DFT results

scalar-relativistic r2SCAN run on an isolated pair of neutral C and Os atoms, lowest electronic state found, spin-unrestricted finished: ⟨S²⟩(R = 0.2 Å) = 0.00, ⟨S²⟩(R = 0.25 Å) = 0.00, ⟨S²⟩(R = 0.3 Å) = 0.00, ⟨S²⟩(R = 0.35 Å) = 0.00, ⟨S²⟩(R = 0.4 Å) = 0.00, ⟨S²⟩(R = 0.45 Å) = 0.00
scalar-relativistic r2SCAN run on Ni–Xe pair (neutral atoms, isolated), lowest-energy state found, separate α and β spatial orbitals finished: ⟨S²⟩(R = 0.3 Å) = 2.01, ⟨S²⟩(R = 0.35 Å) = 2.00, ⟨S²⟩(R = 0.4 Å) = 1.00, ⟨S²⟩(R = 0.45 Å) = 2.01, ⟨S²⟩(R = 0.5 Å) = 2.01, ⟨S²⟩(R = 0.6 Å) = 2.01
scalar-relativistic r2SCAN run on P–Lu pair (neutral atoms, isolated), lowest-energy state found, separate α and β spatial orbitals finished: ⟨S²⟩(R = 0.25 Å) = 2.06, ⟨S²⟩(R = 0.3 Å) = 2.07, ⟨S²⟩(R = 0.35 Å) = 2.04, ⟨S²⟩(R = 0.4 Å) = 2.00, ⟨S²⟩(R = 0.45 Å) = 2.00, ⟨S²⟩(R = 0.5 Å) = 2.01
scalar-relativistic r2SCAN run on F–In pair (neutral atoms, isolated), lowest-energy state found, separate α and β spatial orbitals finished: ⟨S²⟩(R = 0.2 Å) = 2.01, ⟨S²⟩(R = 0.25 Å) = 2.01, ⟨S²⟩(R = 0.3 Å) = 2.01, ⟨S²⟩(R = 0.35 Å) = 2.01, ⟨S²⟩(R = 0.4 Å) = 2.02, ⟨S²⟩(R = 0.45 Å) = 2.03
scalar-relativistic r2SCAN run on Kr–Ba pair (neutral atoms, isolated), lowest-energy state found, separate α and β spatial orbitals finished: ⟨S²⟩(R = 0.35 Å) = 2.00, ⟨S²⟩(R = 0.4 Å) = 2.01, ⟨S²⟩(R = 0.45 Å) = 0.00, ⟨S²⟩(R = 0.5 Å) = 2.00, ⟨S²⟩(R = 0.6 Å) = 12.02, ⟨S²⟩(R = 0.7 Å) = 0.00
scalar-relativistic r2SCAN run on Ag–Pb pair (neutral atoms, isolated), lowest-energy state found, separate α and β spatial orbitals finished: ⟨S²⟩(R = 1.5 Å) = 3.76, ⟨S²⟩(R = 1.6 Å) = 3.76, ⟨S²⟩(R = 1.8 Å) = 0.75, ⟨S²⟩(R = 2 Å) = 0.75, ⟨S²⟩(R = 2.2 Å) = 0.75, ⟨S²⟩(R = 2.4 Å) = 0.76
scalar-relativistic r2SCAN run on N–Cu pair (neutral atoms, isolated), lowest-energy state found, separate α and β spatial orbitals finished: ⟨S²⟩(R = 0.4 Å) = 2.01, ⟨S²⟩(R = 0.45 Å) = 2.03, ⟨S²⟩(R = 0.5 Å) = 2.02, ⟨S²⟩(R = 0.6 Å) = 2.02, ⟨S²⟩(R = 0.7 Å) = 2.01, ⟨S²⟩(R = 0.8 Å) = 2.01
scalar-relativistic r2SCAN run on an isolated pair of neutral Na and Ir atoms, lowest electronic state found, spin-unrestricted finished: ⟨S²⟩(R = 0.6 Å) = 0.00, ⟨S²⟩(R = 0.7 Å) = 1.98, ⟨S²⟩(R = 0.8 Å) = 1.92, ⟨S²⟩(R = 0.9 Å) = 0.69, ⟨S²⟩(R = 1 Å) = 0.00, ⟨S²⟩(R = 1.1 Å) = 0.00
scalar-relativistic r2SCAN run on an isolated pair of neutral Li and Ne atoms, lowest electronic state found, spin-unrestricted finished: ⟨S²⟩(R = 0.05 Å) = 0.77, ⟨S²⟩(R = 0.07 Å) = 0.77, ⟨S²⟩(R = 0.1 Å) = 0.76, ⟨S²⟩(R = 0.125 Å) = 0.75, ⟨S²⟩(R = 0.15 Å) = 0.75, ⟨S²⟩(R = 0.2 Å) = 0.75
scalar-relativistic r2SCAN run on Be–Zn pair (neutral atoms, isolated), lowest-energy state found, separate α and β spatial orbitals finished: ⟨S²⟩(R = 0.1 Å) = 2.01, ⟨S²⟩(R = 0.125 Å) = 2.01, ⟨S²⟩(R = 0.15 Å) = 2.01, ⟨S²⟩(R = 0.2 Å) = 2.02, ⟨S²⟩(R = 0.25 Å) = 2.02, ⟨S²⟩(R = 0.3 Å) = 2.02
scalar-relativistic r2SCAN run on an isolated pair of neutral O and V atoms, lowest electronic state found, spin-unrestricted finished: ⟨S²⟩(R = 0.125 Å) = 0.75, ⟨S²⟩(R = 0.15 Å) = 0.75, ⟨S²⟩(R = 0.2 Å) = 0.75, ⟨S²⟩(R = 0.25 Å) = 0.75, ⟨S²⟩(R = 0.3 Å) = 0.75, ⟨S²⟩(R = 0.35 Å) = 0.75
scalar-relativistic r2SCAN run on Na–Zn pair (neutral atoms, isolated), lowest-energy state found, separate α and β spatial orbitals finished: ⟨S²⟩(R = 1.6 Å) = 0.76, ⟨S²⟩(R = 1.8 Å) = 0.76, ⟨S²⟩(R = 2 Å) = 0.76, ⟨S²⟩(R = 2.2 Å) = 0.76, ⟨S²⟩(R = 2.4 Å) = 0.76, ⟨S²⟩(R = 2.6 Å) = 0.76